DFT results

Calculations on Rh single atom on suspended monolayer h-BN with a single V_B defect with rev-vdW-DF2 on r2SCAN+rVV10 geometries (remark: not checked against measurements; leaving the opening costs more) yield an activation energy for penetration of the sheet from the site where it lands of 2.48 eV.
Calculations on one Mo atom on free-standing graphene with a single C vacancy whose 3 rim atoms are replaced by N with RPBE on r2SCAN+rVV10 geometries (remark: not checked against measurements; leaving the opening costs more) yield an activation energy for penetration of the sheet from the site where it lands of 2.43 eV.
With rev-vdW-DF2 on r2SCAN+rVV10 geometries, we obtain for one B atom on free-standing monolayer h-BN with a divacancy (remark: r2SCAN+rVV10 missed the one such barrier measured; only between two bound sites, not for getting free; leaving the opening costs more; changing places with one of the sheet's atoms may be far easier; partly strain, at r2SCAN+rVV10's lattice constant) a barrier to cross the sheet from the site where it first adsorbs of 0.00 eV.
Calculations on 1T-HfS2 monolayer, free-standing, with one top-side S point vacancy and one Ir atom with rev-vdW-DF2 on r2SCAN+rVV10 geometries (remark: not checked against measurements) yield an energy barrier for penetration through the sheet from above, measured from the landing site of 1.67 eV and a penetration barrier from below, relative to the landing site of 1.63 eV.
With RPBE on r2SCAN+rVV10 geometries, we obtain for isolated Cr atom on defective free-standing ML 1H-MoTe2 (one V_Te, upper Te sublayer) (remark: not checked against measurements; from below, a trap on the path costs more to leave) an energy barrier for penetration through the sheet from above, measured from the landing site of 2.77 eV and a penetration barrier from below, relative to the landing site of 1.05 eV.
Calculations on single iridium atom on free-standing monolayer 1H-MoS2 with O in place of both S atoms of one column with RPBE on r2SCAN+rVV10 geometries (remark: not checked against measurements) yield an activation energy for penetration of the sheet from the site where it lands of 3.44 eV.
With RPBE on r2SCAN+rVV10 geometries, we obtain for Mo adatom on a free-standing 1H-MoSe2 monolayer with a V_Se2 column vacancy (top and bottom Se of the same column missing) (remark: not checked against measurements; leaving the opening costs more) an activation energy for penetration of the sheet from the site where it lands of 1.78 eV.
With r2SCAN+rVV10, we obtain for one W atom on a perfect, vacancy-free 1T-PtSe2 ML sheet (freestanding) (remark: not checked against measurements) an activation energy for penetration of the sheet from the site where it lands of 0.92 eV and a trans-sheet penetration energy barrier measured from the deepest adsorption or binding site of 1.06 eV.
Calculations on a lone Y atom on free-standing graphene with a divacancy edge-decorated by one H per rim atom (4 rim atoms) with HSE06+rVV10 on r2SCAN+rVV10 geometries (remark: not checked against measurements) yield an activation energy for penetration of the sheet from the site where it lands of 1.96 eV and a trans-sheet penetration energy barrier measured from the deepest adsorption or binding site of 2.26 eV.
With rev-vdW-DF2 on r2SCAN+rVV10 geometries, we obtain for Ag single atom on suspended monolayer h-BN with a single V_B defect (remark: not checked against measurements; assumes that the spin changes freely; leaving the opening costs more) an activation energy for penetration of the sheet from the site where it lands of 1.17 eV.
With r2SCAN+rVV10, we obtain for Cs adatom on suspended graphene with a 5-7 tilt grain boundary (misorientation angle 21.8°) (remark: not checked against measurements; assumes that the spin changes freely) an activation energy for penetration of the sheet from the site where it lands of 16.08 eV.
Calculations on one Sr atom on a perfect, vacancy-free 1T-ZrS2 ML sheet (freestanding) with rev-vdW-DF2 on r2SCAN+rVV10 geometries (remark: not checked against measurements; may not be converged; assumes that the spin changes freely) yield an activation energy for penetration of the sheet from the site where it lands of 5.07 eV.
Calculations on one Mn atom on a free-standing h-BN sheet, one layer thick, with a 21.8° grain boundary built from 5-7 dislocation cores with B-B bonds with RPBE on r2SCAN+rVV10 geometries (remark: not checked against measurements; assumes that the spin changes freely) yield an energy barrier for penetration through the sheet from above, measured from the landing site of 1.95 eV and a penetration barrier from below, relative to the landing site of 1.83 eV.
Calculations on one Co atom on free-standing monolayer 1T-TiS2 with two S vacancies, one in each face and as close as they can be with RPBE on r2SCAN+rVV10 geometries (remark: not checked against measurements; the empty opening is metastable) yield an activation energy for penetration of the sheet from the site where it lands of 1.46 eV and a trans-sheet penetration energy barrier measured from the deepest adsorption or binding site of 1.56 eV.
With rev-vdW-DF2 on r2SCAN+rVV10 geometries, we obtain for one Ir atom on substrate-free graphene with a hexagonal six-atom vacancy whose 6 undercoordinated edge atoms are exchanged for O (remark: not checked against measurements; assumes that the spin changes freely) an activation energy for penetration of the sheet from the site where it lands of 2.31 eV.
With HSE06+rVV10 on r2SCAN+rVV10 geometries, we obtain for In adatom on free-standing single-layer 1T-PtSe2 with a V_Pt monovacancy (remark: not checked against measurements; may not be converged; a trap on the path costs more to leave; from below, a trap on the path costs more to leave; leaving the opening costs more) an energy barrier for penetration through the sheet from above, measured from the landing site of 0.32 eV and a penetration barrier from below, relative to the landing site of 0.95 eV.